Computed values

According to r2SCAN, K2NaCoH6 [Fm-3m] has a nearest neighbours (Co–H) of 1.57 Å, a nearest neighbours (Na–H) of 2.35 Å and a nearest neighbours (K–H) of 2.80 Å.
According to r2SCAN, CoPd8 [I4/mmm] has a nearest neighbours (Pd–Pd) of 2.69 Å and a nearest neighbours (Co–Pd) of 2.72 Å.
At the r2SCAN+rVV10 level, rhombohedral Cs4NdAc3S8 [R-3m] shows a nearest neighbours (Nd–S) of 2.90 Å, a nearest neighbours (Ac–S) of 2.99 Å and a nearest neighbours (Cs–S) of 3.52 Å.
According to r2SCAN, orthorhombic Ti3MoNi [Cmcm] has a nearest neighbours (Ti–Ni) of 2.62 Å and a nearest neighbours (Ti–Mo) of 2.63 Å.
According to r2SCAN, monoclinic SrLaPdGe2 [C2/m] has a nearest neighbours (Ge–Ge) of 2.47 Å, a nearest neighbours (Pd–Ge) of 2.58 Å, a nearest neighbours (La–Ge) of 3.20 Å and a nearest neighbours (Sr–Ge) of 3.20 Å.
According to r2SCAN+rVV10, orthorhombic Cs2Te5 [Cmcm] has a nearest neighbours (Te–Te) of 2.77 Å and a nearest neighbours (Cs–Te) of 3.86 Å.
At the r2SCAN+rVV10 level, triclinic C11H13BrN2O2S2 [P-1] shows a nearest neighbours (H–N) of 1.03 Å, a nearest neighbours (C–H) of 1.08 Å, a nearest neighbours (C–N) of 1.29 Å, a nearest neighbours (C–O) of 1.34 Å, a nearest neighbours (C–C) of 1.38 Å and a nearest neighbours (C–S) of 1.67 Å.
According to r2SCAN+U, orthorhombic Pu2O2Cl5 [Cmmm] has a nearest neighbours (Pu–O) of 2.05 Å and a nearest neighbours (Pu–Cl) of 2.71 Å.
According to r2SCAN, AuGaAl [P4/nmm] has a nearest neighbours (Au–Al) of 2.58 Å and a nearest neighbours (Au–Ga) of 2.66 Å.
According to r2SCAN, BaCuMnSe3 [Cmcm] has a nearest neighbours (Cu–Se) of 2.41 Å, a nearest neighbours (Mn–Se) of 2.65 Å and a nearest neighbours (Ba–Se) of 3.32 Å.
At the r2SCAN level, tetragonal Y3Ag4 [I4/mmm] shows a nearest neighbours (Ag–Ag) of 3.03 Å and a nearest neighbours (Y–Ag) of 3.05 Å.
According to r2SCAN, Ti4C3N [Pm-3m] has a nearest neighbours (Ti–C) of 2.15 Å and a nearest neighbours (Ti–N) of 2.15 Å.
At the r2SCAN level, tetragonal Ba2SrAg [P4mm] shows a nearest neighbours (Sr–Ag) of 3.40 Å, a nearest neighbours (Ba–Ag) of 3.54 Å and a nearest neighbours (Ba–Ba) of 4.11 Å.
At the r2SCAN level, orthorhombic LaPd2Al5 [Immm] shows a nearest neighbours (Pd–Al) of 2.39 Å and a nearest neighbours (La–Pd) of 3.30 Å.
At the r2SCAN level, FeV2Te4 [C2/m] shows a nearest neighbours (V–Te) of 2.66 Å and a nearest neighbours (Fe–Te) of 2.73 Å.
According to r2SCAN, Tm2Zn17 [R-3m] has a nearest neighbours (Zn–Zn) of 2.50 Å and a nearest neighbours (Tm–Zn) of 3.04 Å.